At the MACE-MPA-0 (machine-learned potential) level, Cu2Ag2SnSb (P4mm) shows a lowest zone-center optical phonon frequency (negative if imaginary) of 56.30 1/cm. According to SevenNet-l3i5 (machine-learned potential), tetragonal NbRuPtAl (I4̄m2, No. 119) has an elastic stiffness c44 of 54.43 GPa and a Poisson's ratio (Voigt–Reuss–Hill average) of 0.406. According to optB86b-vdW, rhombohedral HgCd₄S₂Se₃ (R3m, No. 160) has a calculated band gap of 0.15 eV. According to DFT (r2SCAN), MgZn5 (P-62m) (remark: doubtful) has an electronic DOS in a window of about ±0.2 eV centered on the Fermi energy of 0.280 states/eV per atom. According to r2SCAN+D3(BJ), pyrochlore Lu₂V₂O₇ (+2.4% [110] uniaxial strain, lateral dimensions fixed) has a calculated band gap of 0.00 eV. At the LDA+SOC level, tetragonal MgY₂Li (P4mm, No. 99) shows an electronic DOS in a window of about ±0.2 eV centered on the Fermi energy of 1.226 states/eV per atom. At the DFT-PBEsol level, monoclinic Li₂Tl₂STe₃ (C2, No. 5) (remark: without LO-TO splitting) shows an ω_max(Γ) of 392 1/cm. At the MS-PBEl level, tetragonal Mg₂Er (I4₁/amd, No. 141) shows a magnetic moment of 0.90 μB/atom. According to hybrid DFT (HSE06), orthorhombic CaCu₂Si₂N (Fmmm, No. 69) has an average volume per atom of 14.9 Å³/atom. At the hybrid DFT (HSE06) level, tetragonal MgCo₂Al₃ (P4/mmm, No. 123) shows a calculated band gap of 0.00 eV. At the HSE03 level, tetragonal Ba₂FeO₂F₂ (I4/mmm, No. 139) (remark: doubtful) shows a calculated band gap of 1.71 eV. According to HISS, tetragonal ditantalum silicide (I4/mcm, No. 140) (-1.2% axial strain in the [100] direction) has a calculated band gap of 0.00 eV. When unstrained Ta2Si (I4/mcm) is measured, the band gap is 0 eV (metallic, no gap).